compound & space group & system & functional & remark & surface energy γ [J/m²] & experiment \\
\hline
rhombohedral yttrium(III) oxide (Y2O3) & R-3c & (0001) face, 7.5 Å thin film & DFT (LDA) & doubtful: it includes the strain energy of another functional's geometry & 1.68 & Y2O3 (cubic, Ia-3): mean surface energy = 1.66 J/m² (surface enthalpy) \\
In2O3 & Pbcn & (010) surface, 8.4 Å film & MACE-MPA-0 (machine-learned potential) & - & 1.28 & - \\
orthorhombic HfTiN(010) surface & Cmmm & 3.7 Å thin film & DFT-PBEsol & - & 2.72 & - \\
monoclinic Li4Mg(100) surface & C2/m & 13.7 Å thin film & DFT-PBE & doubtful: it includes the strain energy of another functional's geometry & 0.56 & - \\